PdNb$_2$S$_6$ in C2/m was studied in r2SCAN+D3(BJ), where its heat of formation equals -1.0 eV/atom.